Computed values

With r2SCAN+rVV10, we obtain for BMe3 adsorbed on α-quartz SiO2(0001) with 9.7 geminal silanols per nm² (not dissociated, surface concentration 0.70E14 cm-2) a surface preparation energy (distortion to the adsorption geometry) of 0.01 eV, a deformation energy of the adsorbate of 0.05 eV, an interaction energy (E_int) of the distorted fragments, adsorbate and surface of -0.44 eV and an Ec^nl contribution to E_ads of -0.25 eV.

Calculations on B2H6/Si(110):H, with each top-layer Si bonded to a single H (not dissociated, surface concentration 0.80E14 cm-2) with r2SCAN+rVV10 yield a surface preparation energy (distortion to the adsorption geometry) of 0.00 eV, a deformation energy of the adsorbate of 0.00 eV, an interaction energy (E_int) of the distorted fragments, adsorbate and surface of -0.18 eV and an Ec^nl contribution to E_ads of -0.13 eV.

Calculations on PF5 adsorbate on a hydroxylated α-Al2O3(0001) surface with a bridging OH coverage of 15.3 per nm² (not dissociated, surface concentration 0.73E14 cm-2) with r2SCAN+rVV10 (remark: at best metastable, as a reacted form is lower in r2SCAN+rVV10; a bond of the surface opens) yield a surface preparation energy (distortion to the adsorption geometry) of 1.26 eV, a deformation energy of the adsorbate of 1.76 eV, an interaction energy (E_int) of the distorted fragments, adsorbate and surface of -4.29 eV, an Ec^nl contribution to E_ads of -0.31 eV, an adsorption-induced change in zero-point energy of 0.03 eV and a highest harmonic wavenumber of the adsorbate of 861 1/cm.

Calculations on Hf(OiPr)4 adsorbed on amorphous HfO2 with 6.7 OH per nm² (not dissociated, surface concentration 0.42E14 cm-2) with r2SCAN+rVV10 (remark: one small patch, and a learned potential made the glass) yield a surface preparation energy (distortion to the adsorption geometry) of 1.70 eV, a deformation energy of the adsorbate of 1.54 eV, an interaction energy (E_int) of the distorted fragments, adsorbate and surface of -6.65 eV and an Ec^nl contribution to E_ads of -1.10 eV.